formula & case & functional & remark & result \\
\hline
SnO$_{2}$ (P42/mnm) at a substitutional F doping level of 5.7×10²⁰/cm³ (1.04% of O positions) & periodic dopants in charge state q = 0, undoped lattice parameters from r2SCAN, w/o SOC & r2SCAN & not checked against measurements & shift of the valence band edge on doping (aligned at the host's cores) -0.019 eV; spectral weight kept by the valence band edge 97 %; share of the valence band edge on F 0.0 %; shift of the conduction band edge on doping (aligned at the host's cores) -0.057 eV; spectral weight kept by the conduction band edge 99 %; share of the conduction band edge on F 0.2 % \\
3C-SiC crystal (F-43m) with 1.5×10²¹ nitrogen atoms per cubic centimeter incorporated on 3.12% of its carbon sites & periodic dopants in charge state q = 0, undoped lattice parameters from r2SCAN, w/o SOC & LAK on r²SCAN geometries & not checked against measurements & shift of the valence band edge on doping (aligned at the host's cores) -0.075 eV; spectral weight kept by the valence band edge 98 %; share of the valence band edge on N 1.0 %; shift of the conduction band edge on doping (aligned at the host's cores) -0.099 eV; spectral weight kept by the conduction band edge 99 %; share of the conduction band edge on N 1.3 % \\
F-43m InAs with [Sc_In] = 1.1×10²¹ cm⁻³ (6.25% of In sites) & ordered neutral dopants, r2SCAN+rVV10 lattice parameters of the pristine host, spin-orbit coupling neglected & HSE06 on r²SCAN geometries & not checked against measurements & shift of the valence band edge on doping (aligned at the host's cores) -0.149 eV; spectral weight kept by the valence band edge 90 %; share of the valence band edge on Sc 5.3 %; shift of the conduction band edge on doping (aligned at the host's cores) 0.209 eV; spectral weight kept by the conduction band edge 93 %; share of the conduction band edge on Sc 1.3 % \\
Br-doped 2H-WS$_{2}$ (P63/mmc, 6.25% of S sites substituted, 2.3×10²¹ cm⁻³) & layered crystal in bulk form, neutral dopant superlattice, r2SCAN+rVV10 cell parameters of the undoped host, SOC excluded & HSE06 on r²SCAN+rVV10 geometries & not checked against measurements & shift of the valence band edge on doping (aligned at the host's cores) -0.067 eV; spectral weight kept by the valence band edge 96 %; share of the valence band edge on Br 0.4 %; shift of the conduction band edge on doping (aligned at the host's cores) -0.358 eV; spectral weight kept by the conduction band edge 79 %; share of the conduction band edge on Br 5.3 % \\
SnO2 (P42/mnm) with Pb on 4.17% of the Sn sites (1.1×10²¹ cm⁻³) & periodic array of neutral dopants, at the undoped r2SCAN lattice, no spin-orbit coupling & TASK on r²SCAN geometries & not checked against measurements & shift of the valence band edge on doping (aligned at the host's cores) -0.012 eV; spectral weight kept by the valence band edge 99 %; share of the valence band edge on Pb 0.0 %; shift of the conduction band edge on doping (aligned at the host's cores) -0.198 eV; spectral weight kept by the conduction band edge 93 %; share of the conduction band edge on Pb 11 % \\
4H-SiC (space group P6₃mc) in which Al replaces 6.25% of the C atoms (3.0×10²¹ cm⁻³) & neutral dopant in a periodic supercell, hexagonal site with 4 Si neighbors, undoped r2SCAN lattice parameters, 3m site symmetry, without SOC & r2SCAN & not checked against measurements; another form is close in energy, and other methods may prefer it & shift of the valence band edge on doping (aligned at the host's cores) -0.275 eV; spectral weight kept by the valence band edge 70 %; share of the valence band edge on Al 0.3 %; spin splitting of the valence band edge (minority minus majority) 0.002 eV \\
Ge (Fd-3m) with Te on 3.12% of the Ge sites (1.4×10²¹ cm⁻³) & periodic array of neutral dopants, at the undoped r2SCAN lattice, no spin-orbit coupling, conduction band edge taken at L & TASK on r²SCAN geometries & not checked against measurements & shift of the valence band edge on doping (aligned at the host's cores) -0.198 eV; spectral weight kept by the valence band edge 96 %; share of the valence band edge on Te 4.7 %; shift of the conduction band edge on doping (aligned at the host's cores) -0.213 eV; spectral weight kept by the conduction band edge 96 %; share of the conduction band edge on Te 3.6 % \\
2H-WS$_{2}$:Ta (P63/mmc, [Ta] = 7.7×10²⁰ cm⁻³, 4.17% of W sites) & layered crystal in bulk form, neutral dopant superlattice, r2SCAN+rVV10 cell parameters of the undoped host, SOC excluded & TASK on r²SCAN+rVV10 geometries & not checked against measurements & shift of the valence band edge on doping (aligned at the host's cores) 0.094 eV; spectral weight kept by the valence band edge 96 %; share of the valence band edge on Ta 3.2 %; shift of the conduction band edge on doping (aligned at the host's cores) 0.032 eV; spectral weight kept by the conduction band edge 96 %; share of the conduction band edge on Ta 0.5 % \\
Ge (Fd-3m) with Si on 1.85% of the Ge sites (8.1×10²⁰ cm⁻³) & periodic array of neutral dopants, at the undoped r2SCAN lattice, no spin-orbit coupling, conduction band edge taken at L & HSE06 on r²SCAN geometries & not checked against measurements & shift of the valence band edge on doping (aligned at the host's cores) -0.012 eV; spectral weight kept by the valence band edge 100 %; share of the valence band edge on Si 1.1 %; shift of the conduction band edge on doping (aligned at the host's cores) 0.004 eV; spectral weight kept by the conduction band edge 100 %; share of the conduction band edge on Si 1.5 % \\
SiGe:Sn (F-43m, N_Sn = 3.7×10²⁰ cm⁻³, 1.56% of Ge sites) & ordered alloy, neutral dopants in a periodic supercell, undoped r2SCAN lattice parameters, without SOC & TASK on r²SCAN geometries & not checked against measurements & shift of the valence band edge on doping (aligned at the host's cores) 0.015 eV; spectral weight kept by the valence band edge 99 %; share of the valence band edge on Sn 1.7 %; shift of the conduction band edge on doping (aligned at the host's cores) 0.000 eV; spectral weight kept by the conduction band edge 99 %; share of the conduction band edge on Sn 0.8 % \\
2H-WS$_{2}$:Ta (P63/mmc, [Ta] = 5.7×10²⁰ cm⁻³, 3.12% of W sites) & layered crystal in bulk form, neutral dopant superlattice, r2SCAN+rVV10 cell parameters of the undoped host, SOC excluded & TASK on r²SCAN+rVV10 geometries & not checked against measurements & shift of the valence band edge on doping (aligned at the host's cores) 0.074 eV; spectral weight kept by the valence band edge 97 %; share of the valence band edge on Ta 2.8 %; shift of the conduction band edge on doping (aligned at the host's cores) 0.027 eV; spectral weight kept by the conduction band edge 97 %; share of the conduction band edge on Ta 0.4 % \\
titanium-doped SnO$_{2}$ (space group P42/mnm) with 6.25% of the tin substituted (1.7×10²¹ dopant atoms/cm³) & periodic dopants in charge state q = 0, undoped lattice parameters from r2SCAN, w/o SOC & HSE06 on r²SCAN geometries & not checked against measurements & shift of the valence band edge on doping (aligned at the host's cores) 0.064 eV; spectral weight kept by the valence band edge 98 %; share of the valence band edge on Ti 0.0 %; shift of the conduction band edge on doping (aligned at the host's cores) 0.223 eV; spectral weight kept by the conduction band edge 93 %; share of the conduction band edge on Ti 1.1 % \\
InAs:Cd (F-43m, N_Cd = 2.8×10²⁰ cm⁻³, 1.56% of In sites) & ordered neutral dopants, r2SCAN+rVV10 lattice parameters of the pristine host, spin-orbit coupling neglected & r2SCAN & not checked against measurements & shift of the valence band edge on doping (aligned at the host's cores) 0.044 eV; spectral weight kept by the valence band edge 97 %; share of the valence band edge on Cd 1.4 %; shift of the conduction band edge on doping (aligned at the host's cores) 0.035 eV; spectral weight kept by the conduction band edge 99 %; share of the conduction band edge on Cd 0.5 % \\
Lu-substituted ZnO (P63mc, Zn-site dopant fraction 6.25%, dopant concentration 2.6×10²¹ cm⁻³) & periodic dopants in charge state q = 0, undoped lattice parameters from r2SCAN, w/o SOC & HSE06 on r²SCAN geometries & not checked against measurements & shift of the valence band edge on doping (aligned at the host's cores) -0.029 eV; spectral weight kept by the valence band edge 78 %; share of the valence band edge on Lu 0.2 %; shift of the conduction band edge on doping (aligned at the host's cores) -0.265 eV; spectral weight kept by the conduction band edge 98 %; share of the conduction band edge on Lu 4.2 % \\
ZnO (P63mc) with Al on 2.08% of the Zn sites (8.8×10²⁰ cm⁻³) & periodic array of neutral dopants, at the undoped r2SCAN lattice, no spin-orbit coupling & r2SCAN & not checked against measurements & shift of the valence band edge on doping (aligned at the host's cores) -0.035 eV; spectral weight kept by the valence band edge 92 %; share of the valence band edge on Al 0.0 %; shift of the conduction band edge on doping (aligned at the host's cores) -0.037 eV; spectral weight kept by the conduction band edge 100 %; share of the conduction band edge on Al 0.7 % \\
GaN (P63mc) with Mg on 2.08% of the Ga sites (9.2×10²⁰ cm⁻³) & periodic array of neutral dopants, at the undoped r2SCAN lattice, no spin-orbit coupling & TASK on r²SCAN geometries & not checked against measurements & shift of the valence band edge on doping (aligned at the host's cores) 0.047 eV; spectral weight kept by the valence band edge 96 %; share of the valence band edge on Mg 0.3 %; shift of the conduction band edge on doping (aligned at the host's cores) 0.084 eV; spectral weight kept by the conduction band edge 99 %; share of the conduction band edge on Mg 0.1 % \\